Crystal; Symmetry; Case; experiment; Functional; Calculated Eg [eV]
Ta2ZnO6; #136; (001) facet, 18.3 Å film; bulk Ta2ZnO6 (Pbcn): band gap 4.36 eV; AM05; 2.33